DFT results

Calculations on Cd2Sn2ZnSe5 in R3m (at 3 GPa) with r²SCAN yield a unit-cell parameter a of 3.998 Å, a cell length c of 49.30 Å, a density ρ of 6.734 g cm⁻³, an avg. NN distance r_NN of 2.807 Å, a minimum first-shell distance around Se of 2.679 Å and a distance from selenium to the furthest atom in its first coordination sphere of 2.931 Å.
Calculations on ZrCaSiGeO₇ in P1, no. 1 with GGA-PBEsol yield an E_form of -2.87 eV/atom.
With SevenNet-0 (machine-learned potential), we obtain for Sb8Se9 in R-3m (remark: doubtful: it includes the strain energy of another functional's geometry) an E_form of -0.23 eV/atom.
With rev-vdW-DF2, we obtain for Sc2Zn2O5 in P-3m1 a conduction-band effective mass of 0.45 m₀.
With r²SCAN+D3(BJ), we obtain for C₃₆H₃₂O₄ in P1̄, no. 2 (3 GPa) a theoretical E_gap of 3.49 eV.
Calculations on Cu2ZnSnSe2Te2 in P1 (P1 order with 50% unlike pairs) with PET-OMat-S (machine-learned potential) yield a volume of 26.7 Å³/atom.
Calculations on LuZrN2 in P4/mmm with HSE yield a volume of 12.6 Å³/atom.
With PET-MAD-S 1.6 (machine-learned potential), we obtain for AZTS (Ag₂ZnSnS₄) in I4̄2m, no. 121 a volume of 22.9 Å³/atom.